Within PBEsol ΔSCF on r2SCAN+rVV10 geometries, a W atom (in Cl3W; bonded to 3 Cl, and to 4 Ta of the surface) of the adsorbed product of the step WCl4* → WCl3* + Cl* (earlier: WCl5 dissociates at its bond to Cl) on Ta(110) (clean surface) (coverage 0.81 per nm²) (remark: not checked against measurements; the product may have lower forms; less sure for a transition metal in a compound) is found to have an E_B(W 4f7/2) + Φ(adsorbate-free surface) − E_B(W 4f7/2 of W bonded to 6 F in gas-phase WF6) of -9.41 eV.

the oxidation of the In–As bond in the InAs cluster model In(OH)2(H2O)-AsH2 by Br2 in aqueous solution (3 further explicit waters, etchant at 1 mol/L, multistep oxidation) was studied in r2SCAN-D4/SMD//B3LYP-D4 (remark: this method missed its lab check; rough, as its top isn't a saddle; the metal has fewer neighbors than in many solids, so may react far more easily than its film; the metal may hold too few waters; ωB97M-V's barriers on metals are below measured ones), where its Gibbs free energy barrier at 25 °C (largest rise from the reactants or any preceding minimum) equals 1.9 kJ/mol and its log10(k_Eyring/s⁻¹) per bond at 25 °C with 1 mol/L etchant equals 12.5.

Within HSE06 on r2SCAN+rVV10 geometries, m-HfO2 (P21/c) with 1.56% N and 1.56% F on the anion sublattice (stress-free, Hf32O62NF cell) (remark: not checked against measurements) is found to have a calculated electronic band gap (counting any defect levels) of 5.35 eV.

Within r2SCAN+rVV10 with HSE06 band edges, Ga on Mg's site in MgZnSe2 (P-4m2) (an ordered alloy, with the pure elements as reservoirs) (remark: not checked against measurements) is found to have a formation energy with the Fermi level at midgap of 1.45 eV and a favoured charge state with the Fermi energy at the middle of the band gap of 1 e.

Within harmonic transition-state theory on optB88-vdW//rev-vdW-DF2, the reaction MoCp2* → Mo(cyclo[CCHCHCHCH])(Cp)* + H* on Si-terminated hexagonal MoSi2(10-11) (remark: the same calculation in rev-vdW-DF2 missed its lab check on barriers; the surface itself rearranges; a lower path, on which other bonds change too, may exist; a much lower path may exist) is found to have a log10 of the forward rate constant in s⁻¹ at 200 °C of -0.9, a log10 of the forward rate constant in s⁻¹ at 300 °C of 1.8 and a log10 of the forward rate constant in s⁻¹ at 400 °C of 3.8.

a bilayer of HfSSe (Se-Hf-S from the bottom) on HfS2 in AbC AcB stacking (sites lettered from the bottom, anions in capitals, strained to a common lattice) was studied in rev-vdW-DF2 with spin-orbit coupling (remark: not checked against measurements), where its zone-center VBM energy with the top-side vacuum level set to zero equals -5.694 eV, its fraction of the VBM probability density in layer 1 from the bottom equals 0.00 %, its fraction of the VBM probability density in layer 2 from the bottom equals 100 %, its CBM energy at the M point referenced to the top-surface vacuum level equals -5.264 eV, its layer 1 contribution to the CBM (layers counted from the bottom) equals 98 % and its layer 2 contribution to the CBM (layers counted from the bottom) equals 2 %.

The reaction Si-Si + NH3 → Si-NH2 + H-Si of one molecule with one Si-Si bond in amorphous silicon nitride with excess silicon and 13 at.% incorporated H (SiN:H, simulated as Si52N56H16) (at one 2.37 Å bond picked for a low product, with the attacked Si bonded to 3 N and 1 Si, and the leaving Si to 3 N and 1 Si at angles of 98°, 98° and 117° to the bond, at the transition state) was studied in r2SCAN+rVV10 (remark: the glass is a bond-switching model; other bonds change too), where its partial charge of the attacked silicon from Bader analysis equals 2.63 e, its net Bader charge on the departing Si equals 2.37 e, its net Bader charge on the reacting molecule's N equals -1.40 e and its QTAIM charge of the transferred H atom equals -0.10 e.

Within DD-RSH-CAM, an Ag interstitial in ordered InAs0.25P0.75 (P-43m) (an ordered alloy) is found to have an Ag–P nearest-neighbour bond length for charge +1 of 2.61 angstrom.

Within RPBE//rev-vdW-DF2, SiH4 adsorbed on Si-terminated IrSi(011) (axes b < a < c) precovered with 2.5 CH2CHCH2 per nm² (1.57 nm² cell) (remark: the same calculation in rev-vdW-DF2 missed its lab check on clean surfaces) is found to have an E_ads (negative if bound) of 0.17 eV.

atomic O adsorbed on Rh(211) precovered with 1.7 (MeCp) per nm² (1.78 nm² cell) was studied in rev-vdW-DF2 (remark: the layer has a lower arrangement that the search missed), where its minimum adsorbate–surface O–Rh distance equals 1.97 angstrom.

The etch step (*Ge)2(*GeI)GeI + HI(g) → (*Ge)(*GeI)GeI2 + *GeH (HI breaking the Ge-Ge back bond) on (100) germanium with a 2×1 dimer reconstruction and every dimer atom singly I-terminated (1.28 nm² cell) was studied in RPBE//r2SCAN+rVV10 (remark: not checked against measurements), where its reactant adsorption energy (negative if bound) equals 0.11 eV, its energy of reaction (infinitely separated reactants to product) equals 1.96 eV and its reaction energy E_rxn of product formation at the best site located, referenced to infinitely separated reactants equals 1.84 eV.

Within HISS, vacant N site near the boundary between Al2SiO5 and GaN(0001) (6.2 Å into the GaN from interface 2, the N face, (000-1), of GaN against Al2SiO5, total charge +2, reaction: H in the N vacancy → the vacancy + H on a nearby anion) (remark: one path at one site in one model; not checked against measurements) is found to have an E_a,fwd of 2.57 eV.